Simulation summary

According to DFT-r2SCAN, the SnS-type monolayer SnGeTe2 with Ge and Te in the upper half and Sn and Te in the lower half (in a form with the polar displacement turned along the zigzag axis, on the polar form's lattice) (remark: not checked against measurements) has a total-energy difference E − E(polar) of 144.07 meV per 4-atom cell. According to r²SCAN+rVV10, an SnS-type monolayer of GeS (at +2% biaxial strain, in a form that is relaxed from a start with the two planes slid opposite ways, and the metals close together between the chalcogens, on the polar form's lattice) (remark: not checked against measurements) has a total-energy difference E − E(polar) of 35.02 meV per 4-atom cell. At the DFT (LDA) level, a SnS-type PbGeSSe monolayer with Ge and S on top and Pb and Se on the bottom (in a form with no polar shift, on its own relaxed lattice) (remark: not checked against measurements) shows a total-energy difference E − E(polar) of 165.33 meV per 4-atom cell. At the DFT (LDA) level, a SnS-type PbSnSSe monolayer with Sn and S on top and Pb and Se on the bottom (in a form with no polar shift, on its own relaxed lattice) (remark: not checked against measurements) shows a total-energy difference E − E(polar) of 22.67 meV per 4-atom cell. At the DFT-r2SCAN level, a two-dimensional SiSe monolayer with the SnS-type lattice (in a form with the polar displacement turned along the zigzag axis, on the polar form's lattice) (remark: not checked against measurements; the gap closes away from the polar form, so it's sensitive to the k-mesh; the gap closes, so it's sensitive to the k-mesh) shows a total-energy difference E − E(polar) of 1217.06 meV per 4-atom cell. At the DFT-r2SCAN level, an SnS-type monolayer of SiGeSe2 (Si and Se above, Ge and Se below) (in a form with the cell's two metals shifted opposite ways, on the polar form's lattice) (remark: not checked against measurements; the gap closes away from the polar form, so it's sensitive to the k-mesh) shows a total-energy difference E − E(polar) of 288.36 meV per 4-atom cell. According to r²SCAN+rVV10, a two-dimensional SnTe monolayer with the SnS-type lattice (at +2% strain along the zigzag axis with the other axis held, in a form with the polar displacement turned along the zigzag axis, on the polar form's lattice) (remark: not checked against measurements) has a total-energy difference E − E(polar) of 2.26 meV per 4-atom cell. At the DFT-r2SCAN level, the SnS-type monolayer SnSiTe2 with Si and Te in the upper half and Sn and Te in the lower half (in a form with the polar displacement along the diagonal, on its own relaxed lattice) (remark: not checked against measurements; the gap closes away from the polar form, so it's sensitive to the k-mesh) shows a total-energy difference E − E(polar) of 53.73 meV per 4-atom cell.